{"compound": "TiRuNiAl", "space_group": "F-43m", "method": "DFT-PBEsol", "density of states within about 0.2 eV of the Fermi level [states/eV per atom]": 0.732, "mean Fermi velocity [10⁵ m/s]": 3.312, "shear modulus (Hill average) [GPa]": 62.26, "Young's modulus (Hill average) [GPa]": 169.4, "elastic constant C11 [GPa]": 237.8, "elastic constant C12 [GPa]": 185.3}